1. Pca2_1 Hf$_{0.5}$Zr$_{0.5}$O$_2$ (100) slab in vacuum (6 cation layers), P ∥ c, alternating Hf/Zr planes, 1 H$_2$O(ads)/26 Å² on each face: r²SCAN+rVV10 (remark: not checked against measurements) deviation of the cation interplanar spacing d_1,2 from its bulk value (planes indexed from the surface with positive polarization charge) 0.1 %, deviation of the cation interplanar spacing d_2,3 from its bulk value (planes indexed from the surface with positive polarization charge) 0.3 %, deviation of the cation interplanar spacing d_3,4 from its bulk value (planes indexed from the surface with positive polarization charge) 0.3 %, deviation of the cation interplanar spacing d_4,5 from its bulk value (planes indexed from the surface with positive polarization charge) 0.4 %, deviation of the cation interplanar spacing d_5,6 from its bulk value (planes indexed from the surface with positive polarization charge) 0.0 %
2. zinc-blende AlP [F$\bar{4}$3m], As-for-Al substitution (AsAl), uncharged: PBEsol (partly with r²SCAN force constants) + T-matrix and Boltzmann transport (remark: the same calculation in r2SCAN missed its lab check; from a small supercell, whose images affect the defect strongly) defect density threshold for 10% suppression of κ$_{ph}$ at room temperature 2.3e+18 cm^-3, defect density threshold for 50% suppression of κ$_{ph}$ at room temperature 5.6e+19 cm^-3
3. gas-phase dissociative ionization e⁻ + ZnMe(OSiMe3) → Zn(OSiMe3) + CH3⁺ + 2 e⁻: ωB97M-V//ωB97X-D3(BJ) (remark: not checked against measurements) thermodynamic threshold energy at 0 K 13.04 eV
4. the reaction HCOOH* → HCO* + OH* on Ru(10-15) precovered with 0.6 cymene per nm², 1.69 nm² cell, cymene: p-cymene: rev-vdW-DF2 (remark: this method missed its lab check on clean surfaces' barriers; the search may have missed a lower arrangement of the layer; any barrier to entering the layer is left out) energy of the activated complex relative to the reactant in the gas phase -0.84 eV